Simulation summary

Sr2IrAuC in P4/mmm, B substituting for C, 1 in 6 / OFR2 / electronic density of states near the Fermi level (within about 0.4 eV) 0.384 states/eV per atom
In3Pd2 in P-3m1, Mn-on-Pd substitution, substitution level 1/12 / HISS (remark: doubtful) / electronic density of states near the Fermi level (within about 0.4 eV) 0.241 states/eV per atom / spin polarisation of the electronic states near the Fermi level 1.47 %
Ag5Au6Sn, slab model of the (010) surface, film thickness ca. 9 Å, Miller–Bravais indices {11-20} in the underlying hexagonal lattice / rMS-RPBEl / vacuum work function 4.27 eV
Ge3Nb3Ti2 in P6_3/mcm, Mo-on-Ti substitution, substitution level 1/8 / rMS-RPBEl (remark: doubtful: it includes the strain energy of another functional's geometry) / substitution energy E_sub 0.57 eV
Au6BiSn3 in Cmc2_1 / DFT-r2SCAN / electronic density of states near the Fermi level (within about 0.4 eV) 0.328 states/eV per atom
β′-MoO3 in P2_1/c, P-on-Mo substitution (4-fold site), substitution level 1/8 / DD-r²SCANH / calculated highest occupied to lowest unoccupied eigenvalue gap 2.474 eV / total spin magnetic moment of the cell 1 μB / maximum local spin moment 0.595 μB
HfP2Sb2Zr3 in P3m1, neutral Zr vacancy defect (site 1 of 3), supercell of 32 atoms / MS-PBEl / electronic density of states near the Fermi level (within about 0.4 eV) 0.447 states/eV per atom
Co8Fe4Ge3Si in Pm-3m / DFT-PBEsol / mean atomic volume 11.1 Å³/atom
(010)-oriented B4RuU surface in Cmmm, thickness t = 9.3 Å / DFT-HSE06 (remark: doubtful: it includes the strain energy of another functional's geometry) / γ_surf 3.05 J m-2
CsSbF4 in C2, (100) surface, 11.3 Å film / r²SCAN+D3(BJ)-ATM / γ_surf 0.17 J m-2
A15 V3Pd in Pm-3n / SCAN+rVV10 / electronic density of states near the Fermi level (within about 0.4 eV) 1.235 states/eV per atom
MgZr3Co2 in P4/mmm, (101) surface, 5.9 Å film / PET-OMat-S (machine-learned potential) / γ_surf 1.44 J m-2